Q: What does BEEF-vdW give for hafnium on the aluminum site (12-fold site) in Fe$_5$Al$_8$ intermetallic in No. 217 (sublattice concentration 1/16)?
A: The DOS within ~0.4 eV of E$_F$ is 0.628 states/eV per atom, the electron spin polarization in an energy window around E$_F$ is -49.02 %, the net magnetic moment of the simulation cell (spin only) is 14.77 μB and the largest on-site spin moment is 1.895 μB.

Q: What does GGA-PBEsol give for PtCu$_5$ intermetallic in No. 123?
A: The DOS within ~0.4 eV of E$_F$ is 0.397 states/eV per atom.

Q: What does HSE06 give for B$_2$InNSb$_2$ in No. 8 (remark: doubtful: the average over energy may be far from the value at the Fermi level itself, and can even change the other way)?
A: The DOS within ~0.4 eV of E$_F$ is 0.057 states/eV per atom.

Q: What does HSE03 give for BaLa5Sb6 in C2/m?
A: The DOS within ~0.4 eV of E$_F$ is 0.434 states/eV per atom.

Q: What does GGA-PBEsol give for the magnesium platinum silicide Mg$_2$Pt$_3$Si in No. 166?
A: The DOS within ~0.4 eV of E$_F$ is 0.260 states/eV per atom, the isotropic shear modulus μ (Hill approximation) is 74.47 GPa, the Hill-averaged Young's modulus is 194.4 GPa, the C$_{11}$ is 297.2 GPa, the C$_{12}$ is 102.9 GPa and the C$_{13}$ is 97.25 GPa.

Task: estimate the HSEsol result for a neutral Y vacancy in YRhAu2 in P4/mmm (32-atom cell).
Answer: DOS within ~0.4 eV of E$_F$ 0.227 states/eV per atom

Q: What does r²SCAN give for Cr$_4$Ru intermetallic in No. 87?
A: The DOS within ~0.4 eV of E$_F$ is 1.030 states/eV per atom.

Task: estimate the AM05 result for the zirconium tantalum germanide Zr$_2$TaGe$_2$ in No. 127.
Answer: DOS within ~0.4 eV of E$_F$ 0.496 states/eV per atom